First-principles data

[r2SCAN meta-GGA] iridium chromium germanide Ir2CrGe [I4/mmm]: Ir 5d orbital occupancy per atom = 8.1, occupied Ir 5d band center relative to the Fermi level = -3.52 eV, Cr 3d orbital occupancy per atom = 5.0, occupied Cr 3d band center relative to the Fermi level = -2.55 eV, Ge 4s orbital occupancy per atom = 1.4, occupied Ge 4s band center relative to the Fermi level = -10.26 eV
[r2SCAN+rVV10] CrSeS [P2_1/m]: Cr 3d orbital occupancy per atom = 4.8, occupied Cr 3d band center relative to the Fermi level = -2.26 eV, Se 4p orbital occupancy per atom = 4.3, occupied Se 4p band center relative to the Fermi level = -2.64 eV, S 3p orbital occupancy per atom = 4.5, occupied S 3p band center relative to the Fermi level = -3.17 eV